Computed values

formula & space group & system & functional & heat of formation [eV per atom] \\
\hline
BiAgPI & R3m & - & r2SCAN+D4 & -0.1 \\
RhMnBa$_3$O$_6$ & C2/c & - & PBE+U & -2.4 \\
B2NP & P-6m2 & - & LDA & 0.1 \\
ScMn6Sn3Si3 & P-6m2 & - & PET-OMat-S (machine-learned potential) & -0.2 \\
NiTiHf$_2$Si$_4$ & Pm & - & MACE-MPA-0 (machine-learned potential) & -0.6 \\
ordered Ge$_{0.25}$Si$_{0.75}$O$_2$ & P312 & P312 atomic arrangement with 50% mixed pairs & PBEsol & -2.6 \\
LiSbZr$_2$O$_6$ & P4/mmm & - & PBE & -2.3 \\
Mg4ZnSb & R-3m & - & PET-OMAD-S (machine-learned potential) & -0.2 \\